Calculated properties

Task: estimate the HSE06 result for AlLaTe2 in Pm, no. 6.
Answer: calculated band gap 0.66 eV

Q: What does r2SCAN give for Cr3Mn2N in P41, no. 76?
A: The electrons per atom (filled shells, Cr 3d) is 4.9, the band centre from the Fermi level (filled shells, Cr 3d) is -2.43 eV, the electrons per atom (filled shells, Mn 3d) is 5.6, the band centre from the Fermi level (filled shells, Mn 3d) is -3.36 eV, the electrons per atom (filled shells, N 2p) is 4.2 and the band centre from the Fermi level (filled shells, N 2p) is -5.43 eV.

Task: estimate the r2SCAN result for Sc2Pt4GaAl in P4/mmm.
Answer: absorption of a small sphere in water (400 to 700 nm) 29 μm²/μm³ and absorption of a small sphere in water (700 to 1350 nm) 2.8 μm²/μm³

Task: estimate the r2SCAN+rVV10 result for CaPb2O2Cl2 in C2/m.
Answer: hole density of states mass 6.1 m_e, effective density of valence states at 300 K 3.8e+20 per cm³ and distance to the next valence band 0.51 eV